CsAu₃ (space group P6/mmm); DFT (r2SCAN); energy of formation -0.25 eV/atom